First-principles data

B₃CMo₆ (Amm2, orthorhombic), (001) biaxial strain, ε_∥ = -1.5%, ε_⊥ = 0 by DFT-PBEsol → lowest zone-center optical phonon frequency (negative if imaginary) 141.2 cm⁻¹